Calculated properties

TaNbRu4Co2 (Pmm2), Zr substituting for Ta, 1 in 4 by r2SCAN+rVV10 -> electronic density of states near the Fermi level (within about 0.4 eV) 1.063 states/eV per atom
Ba2CrO3F (P4/nmm, No. 129) by HISS -> magnetic moment 0.43 μB/atom
Rh4Pt5, (110) film, about 12 Å thick ({100} on the underlying cubic axes) by DFT (LDA) -> electronic density of states near the Fermi level (within about 0.2 eV) 1.902 states/eV per atom
MnFeAl2, (110)-oriented film, thickness ≈ 8 Å, Co substituted for the outermost Fe by hybrid DFT (HSE06) (remark: doubtful) -> WF 4.75 eV
Rh3In (100) (Pmmn, No. 59), 9.0 Å thick film by hybrid DFT (HSE06) -> electronic density of states near the Fermi level (within about 0.2 eV) 0.568 states/eV per atom
MgCd5STe5 (P3m1, No. 156), V_Te[0] defect (site 4 of 5), 36 atoms per supercell by BEEF-vdW -> computed width of the largest electronic gap close to EF 0.730 eV, computed energy separation between the highest filled and lowest empty states 0.730 eV
AgZnGaSe3 (Cm, No. 8) by SevenNet-0 (machine-learned potential) -> minimum optical phonon frequency ω_min at the Γ point (imaginary modes negative) 35.78 cm⁻¹
SrAgAl6 (P4/mmm, No. 123), V_Ag[0] defect, 32 atoms per supercell, pure elements as reference by DFT (PBEsol) -> energy of formation 1.23 eV
Hg2Zn5Se2Te5 (P1, No. 1), Hg_i[0] defect, 28 atoms per supercell, pure elements as reference by MACE-MPA-0 (machine-learned potential) -> energy of formation 1.60 eV
PtNi2Ga (I-4m2, No. 119) by DFT (r2SCAN) -> electronic density of states near the Fermi level (within about 0.4 eV) 1.144 states/eV per atom
YRhAu2 (I-4m2), (100) surface, 8.3 Å film by hybrid DFT (HSE06) (remark: doubtful: the gap is so narrow that the bands may be crossed or inverted) -> computed electronic band gap 0.06 eV
TiAu3Zn2 (110) (P4/mmm, No. 123), 4.3 Å thick film by r2SCAN+D3(BJ)-ATM -> WF 4.35 eV
Zr2ZnSi (Amm2), (010) surface, 7.6 Å film by rev-vdW-DF2 -> electronic density of states near the Fermi level (within about 0.2 eV) 0.867 states/eV per atom
MgPdGa (P-62m, No. 189) by HSEsol -> computed electronic band gap 0.00 eV
CoPt3 (100) (I4/mmm, No. 139), 5.7 Å thick film by DFT (r2SCAN) -> WF 5.25 eV
Pt8Cu (I4/mmm), Ni substituting for Pt (next to 2 Cu and 10 Pt), 12.5% Ni by hybrid DFT (HSE06) -> electronic density of states near the Fermi level (within about 0.4 eV) 0.596 states/eV per atom, spin polarization near the Fermi level -6.42 %, maximum spin magnetic moment on a single atom 1.451 Bohr magnetons
CaMg2S3 (Immm), (010) surface, 13.5 Å film by HISS -> VBM depth below vacuum 6.16 eV
CaPtAuAl2 (P4/nmm, No. 129) by MGGAC -> electronic density of states near the Fermi level (within about 0.4 eV) 0.484 states/eV per atom
Ba3In3Ga2 (P6_3/mmc, No. 194), V_Ba[0] defect (18-fold site), 32 atoms per supercell, pure elements as reference by hybrid DFT (HSE06) (remark: doubtful: it includes the strain energy of another functional's geometry) -> energy of formation 1.93 eV
HfTa2MoC4 (010) (C2/m, No. 12), 4.7 Å thick film by r2SCAN+SOC -> WF 4.05 eV
zinc-blende beryllium telluride by hybrid DFT (HSE06) -> computed width of the largest electronic gap close to EF 2.698 eV, computed energy separation between the highest filled and lowest empty states 2.698 eV; vs experimental value: band gap 2.8 eV (zinc blende, 300 K, indirect, optical reflection)
CaPd4P2 (001) (P4_2/mnm, No. 136), 9.2 Å thick film by r2SCAN+D3(BJ) -> surface energy 1.67 J m⁻²
ordered Ga0.6Al0.4P0.4As0.6 (Cm, No. 8), Al_As[0] defect (next to 3 Al and 1 Ga), 30 atoms per supercell by DFT (r2SCAN) -> average outward movement of the atoms coordinating the defect site 0.098 Å, maximum change in position of a host atom 0.152 Å
cesium magnesium triiodide (P6_3/mmc, No. 194) by r2SCAN+D4 -> computed smallest direct gap 3.869 eV; vs experimental value: band gap 4.8 eV (CsNiCl3 type, approximate value)